Computed values

formula, system, functional, remark, Al 2p3/2 chemical shift referenced to the substrate's own Al 2p3/2 line [eV]
bare α-Al2O3(0001), "surface Al atom (bonded to 3 O, and to N of the adsorbate; 0.4 Å above the adsorbate-free surface's top heavy atom) beside intact adsorbed SiH2(NEt2)2, coverage 0.73 per nm²", HSE06 ΔSCF on r2SCAN+rVV10 geometries, "its lab check passed, but had no case like this; partly dissociated, with a bond stretched by over 18%", -0.30